acidic Sn–O hydrolysis (cluster: Sn(OH)₃-OSn(OH)₃, model for: SnO₂, etchant: aq. H₃O⁺), 6 further explicit waters, etchant at 1 mol/L, hydrolysis
functional: LC-ωPBE-D3(BJ)/SMD//B3LYP-D4
remark: this method missed its lab check; the change with temperature is unreliable; the metal has fewer neighbors than in many solids, so may react far more easily than its film; the metal may hold too few waters; ωB97M-V's barriers on metals are below measured ones; forms with a further bridge, which can be much lower, were left out
log10 of the Eyring rate constant per bond (s⁻¹) at 80 °C and 1 M etchant: 3.8
log10 of the Eyring rate constant per bond (s⁻¹) at 160 °C and 1 M etchant: 5.4

the aqueous cleavage of the Si-H bond of Si(OH)3-H by OH⁻ with N(CH3)4⁺, 3 further explicit waters, etchant at 1 mol/L, its parts already together, associative path
functional: LC-ωPBE-D3(BJ)/SMD//B3LYP-D4
remark: this method missed its lab check; the change with temperature is unreliable; B3LYP-D4 and ωB97M-V disagree, so the saddle may be misplaced
log10 of the Eyring rate constant per bond (s⁻¹) at 80 °C and 1 M preassociated etchant: 4.6

reaction of the F⁻ anion with Ti(OH)₃–OTi(OH)₃ (model compound for TiO₂) that cleaves the Ti–O linkage in water, 1 further explicit water, etchant at 1 mol/L, a path on which the metal first binds the new group
functional: ωB97M-V/C-PCM//B3LYP-D4
remark: this method missed its lab check; the change with temperature is unreliable; the metal has fewer neighbors than in many solids, so may react far more easily than its film; the metal may hold too few waters; with so few waters the barrier may be far off; ωB97M-V's barriers on metals are below measured ones; forms with a further bridge, which can be much lower, were left out
log10 of the Eyring rate constant per bond (s⁻¹) at 80 °C and 1 M etchant: 7.0

the aqueous cleavage of the Ge-Si bond of GeH(SiH3)(OH)-SiH3 (a cluster model of SiGe) by NH2O⁻, 3 further explicit waters, etchant at 1 mol/L, direct path with no adduct
functional: r²SCAN-D4/SMD//B3LYP-D4
remark: this method missed its lab check; the change with temperature is unreliable; ωB97M-V's barriers for Ge and SiGe are far above those from measured etch rates
log10 of the Eyring rate constant per bond (s⁻¹) at 80 °C and 1 M etchant: -1.8

the aqueous cleavage of the Mo-O bond of MoO2(OH)-OMoO2OH (a cluster model of MoO3) by acid hydrolysis with H3O⁺, 4 further explicit waters, etchant at 1 mol/L, hydrolysis
functional: PBE0-D3(BJ)/SMD//B3LYP-D4
remark: this method missed its lab check; the change with temperature is unreliable; the metal has fewer neighbors than in many solids, so may react far more easily than its film; the metal may hold too few waters; ωB97M-V's barriers on metals are below measured ones; forms with a further bridge, which can be much lower, were left out
log10 of the Eyring rate constant per bond (s⁻¹) at 80 °C and 1 M etchant: 1.4
log10 of the Eyring rate constant per bond (s⁻¹) at 160 °C and 1 M etchant: 1.5

the aqueous cleavage of the Ge-O bond of Ge(GeH3)2(OH)-OGeH3 (a cluster model of germanium's native oxide) by HCl, 3 further explicit waters, etchant at 1 mol/L, its parts already together, associative path
functional: PBE0-D3(BJ)/SMD//B3LYP-D4
remark: this method missed its lab check; the change with temperature is unreliable
log10 of the Eyring rate constant per bond (s⁻¹) at 80 °C and 1 M preassociated etchant: 8.4

breaking of the Zr-O bond by HCl(aq) in zirconium silicate modeled as the cluster ZrF₃-OSi(OH)₃, 3 further explicit waters, etchant at 1 mol/L, its parts already together, a path on which the metal first binds the new group
functional: ωB97M-V/C-PCM//B3LYP-D4
remark: this method missed its lab check; the change with temperature is unreliable; the metal has fewer neighbors than in many solids, so may react far more easily than its film; the metal may hold too few waters; ωB97M-V's barriers on metals are below measured ones; forms with a further bridge, which can be much lower, were left out
log10 of the Eyring rate constant per bond (s⁻¹) at 80 °C and 1 M preassociated etchant: 7.1

the aqueous cleavage of the Ge-O bond of GeH2(SiH3)-OH (a cluster model of SiGe) by HF, 3 further explicit waters, etchant at 1 mol/L, associative path
functional: ωB97M-V/C-PCM//B3LYP-D4
remark: this method missed its lab check; the change with temperature is unreliable
log10 of the Eyring rate constant per bond (s⁻¹) at 80 °C and 1 M etchant: 1.4

the aqueous cleavage of the Si-O bond of Si(OH)3-OH by H3PO4, 4 further explicit waters, etchant at 1 mol/L, associative path
functional: PBE0-D3(BJ)/SMD//B3LYP-D4
remark: this method missed its lab check; the change with temperature is unreliable
log10 of the Eyring rate constant per bond (s⁻¹) at 80 °C and 1 M etchant: 1.7
log10 of the Eyring rate constant per bond (s⁻¹) at 160 °C and 1 M etchant: 1.8

the aqueous cleavage of the In-N bond of In(OH)2(H2O)-NHIn(OH)2(H2O) (a cluster model of InN) by H3PO4, 3 further explicit waters, etchant at 1 mol/L, a path on which the metal first binds the new group
functional: LC-ωPBE-D3(BJ)/SMD//B3LYP-D4
remark: this method missed its lab check; the change with temperature is unreliable; the metal has fewer neighbors than in many solids, so may react far more easily than its film; the metal may hold too few waters; ωB97M-V's barriers on metals are below measured ones; forms with a further bridge, which can be much lower, were left out
log10 of the Eyring rate constant per bond (s⁻¹) at 80 °C and 1 M etchant: 0.9

the aqueous cleavage of the Si-N bond of Si(NH2)2F-NHSiH3 (a cluster model of silicon nitride) by HCl, 3 further explicit waters, etchant at 1 mol/L, its parts already together, associative path
functional: ωB97M-V/C-PCM//B3LYP-D4
remark: this method missed its lab check; the change with temperature is unreliable; probably overstates the barrier, as another protonated group would leave first; another of the molecules may react from a side branch more easily; ωB97M-V's Si-N barriers are far below those from measured etch rates
log10 of the Eyring rate constant per bond (s⁻¹) at 80 °C and 1 M preassociated etchant: 1.7

aqueous cleavage of the Si-C bond of Si(OH)₃-CH₂F (a cluster model of a low-k film, as made or after a plasma) by HF, 3 further explicit waters, etchant at 1 mol/L, associative path
functional: r²SCAN-D4/SMD//B3LYP-D4
remark: this method missed its lab check; the change with temperature is unreliable
log10 of the Eyring rate constant per bond (s⁻¹) at 80 °C and 1 M etchant: -8.3

Si–O bond-breaking reaction of the SiO₂ model cluster Si(OSiH₃)(OH)₂-OH with HF and HCl in water, 3 further explicit waters, etchant at 1 mol/L, its parts already together, associative path
functional: ωB97M-V/C-PCM//B3LYP-D4
remark: this method missed its lab check; the change with temperature is unreliable
log10 of the Eyring rate constant per bond (s⁻¹) at 80 °C and 1 M preassociated etchant: 1.9

aqueous acid hydrolysis (H₃O⁺) of the Si-O bond joining Si(C₂H₅)(CH₃)₂ and OSiH₃ in a silylated-oxide or low-k-film cluster model, 3 further explicit waters, etchant at 1 mol/L, direct path with no adduct
functional: ωB97M-V/C-PCM//B3LYP-D4
remark: this method missed its lab check; the change with temperature is unreliable; probably too high, as the hydronium must stay beside the bond
log10 of the Eyring rate constant per bond (s⁻¹) at 80 °C and 1 M etchant: -3.9
log10 of the Eyring rate constant per bond (s⁻¹) at 160 °C and 1 M etchant: -2.4

aqueous H₂O₂/HCl oxidation of the Si-H bond, with Si(SiH₃)F₂-H as a cluster model of silicon, 3 further explicit waters, etchant at 1 mol/L, its parts already together, multistep oxidation
functional: r²SCAN-D4/SMD//B3LYP-D4
remark: this method missed its lab check; the change with temperature is unreliable
log10 of the Eyring rate constant per bond (s⁻¹) at 80 °C and 1 M preassociated etchant: 3.0

the aqueous cleavage of the Si-Ge bond of SiH2(GeH3)-GeH3 (a cluster model of SiGe) by OH⁻, 2 further explicit waters, etchant at 1 mol/L, associative path
functional: LC-ωPBE-D3(BJ)/SMD//B3LYP-D4
remark: this method missed its lab check; the change with temperature is unreliable; ωB97M-V's barriers for Ge and SiGe are far above those from measured etch rates
log10 of the Eyring rate constant per bond (s⁻¹) at 80 °C and 1 M etchant: 3.9

aqueous cleavage of the Si-Si bond of SiF3-SiH2BH3⁻ (a cluster model of boron-doped silicon) by F⁻, 3 further explicit waters, etchant at 1 mol/L, associative path
functional: LC-ωPBE-D3(BJ)/SMD//B3LYP-D4
remark: this method missed its lab check; the change with temperature is unreliable; continuum solvation is poor at so high a charge; a lower path may exist
log10 of the Eyring rate constant per bond (s⁻¹) at 80 °C and 1 M etchant: -9.6

the aqueous cleavage of the Ge-O bond of Ge(GeH3)3-OH (a cluster model of germanium) by F⁻, 3 further explicit waters, etchant at 1 mol/L, associative path
functional: ωB97M-V/C-PCM//B3LYP-D4
remark: this method missed its lab check; the change with temperature is unreliable; rough, as its top isn't a saddle
log10 of the Eyring rate constant per bond (s⁻¹) at 80 °C and 1 M etchant: 0.2

aqueous-phase oxidation of Ge(SiH₃)(OH)₂-SiH₃ (a model cluster for SiGe) with H₂O₂ at the Ge-Si bond, 6 further explicit waters, etchant at 1 mol/L, multistep oxidation
functional: LC-ωPBE-D3(BJ)/SMD//B3LYP-D4
remark: this method missed its lab check; ωB97M-V's barriers for Ge and SiGe are far above those from measured etch rates
log10 of the Eyring rate constant per bond (s⁻¹) at 25 °C and 1 M etchant: -5.7

OH⁻-mediated aqueous cleavage of the Ge-Ge bond of GeH-Ge at a cage corner, in a ten-atom germanium cluster model capped with H mimicking a (111) face, 3 further explicit waters, etchant at 1 mol/L, direct path with no adduct
functional: PBE0-D3(BJ)/SMD//B3LYP-D4
remark: this method missed its lab check; the change with temperature is unreliable; ωB97M-V's barriers for Ge and SiGe are far above those from measured etch rates
log10 of the Eyring rate constant per bond (s⁻¹) at 80 °C and 1 M etchant: -7.0

Si(CH₂SiH₃)(OH)₂-NHSiH₃ + NH₄⁺/F⁻ (aqueous Si–N cleavage, SiCN cluster model), 3 further explicit waters, etchant at 1 mol/L, its parts already together, associative path
functional: PBE0-D3(BJ)/SMD//B3LYP-D4
remark: this method missed its lab check; the change with temperature is unreliable; ωB97M-V's Si-N barriers are far below those from measured etch rates
log10 of the Eyring rate constant per bond (s⁻¹) at 80 °C and 1 M preassociated etchant: 3.2

aqueous cleavage of the Al-N bond of Al(OH)2(H2O)-NHAl(OH)2(H2O) (a cluster model of AlN) by NH2OH (by its O), 3 further explicit waters, etchant at 1 mol/L, a path on which the metal first binds the new group
functional: LC-ωPBE-D3(BJ)/SMD//B3LYP-D4
remark: this method missed its lab check; the change with temperature is unreliable; the metal has fewer neighbors than in many solids, so may react far more easily than its film; the metal may hold too few waters; ωB97M-V's barriers on metals are below measured ones; forms with a further bridge, which can be much lower, were left out
log10 of the Eyring rate constant per bond (s⁻¹) at 80 °C and 1 M etchant: 2.7

Ti–O bond-breaking reaction between HF₂⁻ and TiF₃-OSi(OH)₃ (titanium silicate in the cluster approximation) under aqueous conditions, 3 further explicit waters, etchant at 1 mol/L, a path on which the metal first binds the new group
functional: ωB97M-V/C-PCM//B3LYP-D4
remark: this method missed its lab check; the change with temperature is unreliable; the metal has fewer neighbors than in many solids, so may react far more easily than its film; the metal may hold too few waters; ωB97M-V's barriers on metals are below measured ones; forms with a further bridge, which can be much lower, were left out
log10 of the Eyring rate constant per bond (s⁻¹) at 80 °C and 1 M etchant: 6.7

combined attack of HF and H₃O⁺ on a Ge(OH)₃-SiH₃ cluster representing SiGe with Ge–Si bond rupture in aqueous medium, 3 further explicit waters, etchant at 1 mol/L, its parts already together, associative path
functional: PBE0-D3(BJ)/SMD//B3LYP-D4
remark: this method missed its lab check; the change with temperature is unreliable; ωB97M-V's barriers for Ge and SiGe are far above those from measured etch rates
log10 of the Eyring rate constant per bond (s⁻¹) at 80 °C and 1 M preassociated etchant: -16.5

the aqueous cleavage of the Si-Si bond of Si(SiH3)2F-SiH3 (a cluster model of silicon) by F⁻ with NH4⁺, 3 further explicit waters, etchant at 1 mol/L, its parts already together, associative path
functional: r²SCAN-D4/SMD//B3LYP-D4
remark: this method missed its lab check; the change with temperature is unreliable; B3LYP-D4 and ωB97M-V disagree, so the saddle may be misplaced
log10 of the Eyring rate constant per bond (s⁻¹) at 80 °C and 1 M preassociated etchant: -0.6

aqueous oxidation of the Si-H bond of Si(OH)-H on an edge of a ten-atom cage cut from silicon and capped with H, as on a (100) face (a cluster model of silicon) by H2O2 with F⁻, 3 further explicit waters, etchant at 1 mol/L, its parts already together, multistep oxidation
functional: LC-ωPBE-D3(BJ)/SMD//B3LYP-D4
remark: this method missed its lab check; the change with temperature is unreliable
log10 of the Eyring rate constant per bond (s⁻¹) at 80 °C and 1 M preassociated etchant: -5.6

silicon nitride wet-etch step in which water, aided by H₃PO₄, cleaves the Si–N bond of SiF₂-NH in the ring cluster model SiF₂NH(SiH₂NH)₂ in aqueous solution, 3 further explicit waters, etchant at 1 mol/L, associative path
functional: PBE0-D3(BJ)/SMD//B3LYP-D4
remark: this method missed its lab check; the change with temperature is unreliable; ωB97M-V's Si-N barriers are far below those from measured etch rates
log10 of the Eyring rate constant per bond (s⁻¹) at 80 °C and 1 M etchant: 2.2
log10 of the Eyring rate constant per bond (s⁻¹) at 160 °C and 1 M etchant: 3.9

the aqueous cleavage of the In-P bond of In(OH)2(H2O)-PH2 (a cluster model of InP) by OH⁻, 6 further explicit waters, etchant at 1 mol/L, hydrolysis
functional: r²SCAN-D4/SMD//B3LYP-D4
remark: this method missed its lab check; the change with temperature is unreliable; the metal has fewer neighbors than in many solids, so may react far more easily than its film; the metal may hold too few waters; ωB97M-V's barriers on metals are below measured ones
log10 of the Eyring rate constant per bond (s⁻¹) at 80 °C and 1 M etchant: -1.4

the aqueous cleavage of the Si-O bond of SiF3-OAl(OH)2(H2O) (a cluster model of a silicate of Al) by OH⁻, 3 further explicit waters, etchant at 1 mol/L, associative path
functional: PBE0-D3(BJ)/SMD//B3LYP-D4
remark: this method missed its lab check; the change with temperature is unreliable; rough, as its top isn't a saddle; the metal has fewer neighbors than in many solids, so may react far more easily than its film; the metal may hold too few waters; forms with a further bridge, which can be much lower, were left out
log10 of the Eyring rate constant per bond (s⁻¹) at 80 °C and 1 M etchant: 8.0

aqueous-phase oxidation of In(OH)₂(H₂O)-PH₂ (a model cluster for InP) with H₂O₂ at the In-P bond, 6 further explicit waters, etchant at 1 mol/L, multistep oxidation
functional: PBE0-D3(BJ)/SMD//B3LYP-D4
remark: this method missed its lab check; the change with temperature is unreliable; the metal has fewer neighbors than in many solids, so may react far more easily than its film; the metal may hold too few waters; ωB97M-V's barriers on metals are below measured ones
log10 of the Eyring rate constant per bond (s⁻¹) at 80 °C and 1 M etchant: -3.5

aqueous-phase Si–N bond scission by F⁻/NH₄⁺ in the SiN_x model cluster SiF₃-N(SiH₃)₂, 3 further explicit waters, etchant at 1 mol/L, its parts already together, associative path
functional: r²SCAN-D4/SMD//B3LYP-D4
remark: this method missed its lab check; the change with temperature is unreliable; ωB97M-V's Si-N barriers are far below those from measured etch rates
log10 of the Eyring rate constant per bond (s⁻¹) at 80 °C and 1 M preassociated etchant: 7.8

NH₄⁺-assisted Si–Ge cleavage by aqueous HF₂⁻ in the SiH₃-GeH₃ model of SiGe, 3 further explicit waters, etchant at 1 mol/L, its parts already together, associative path
functional: ωB97M-V/C-PCM//B3LYP-D4
remark: this method missed its lab check; the change with temperature is unreliable; rough, as its top isn't a saddle; ωB97M-V's barriers for Ge and SiGe are far above those from measured etch rates
log10 of the Eyring rate constant per bond (s⁻¹) at 80 °C and 1 M preassociated etchant: -0.8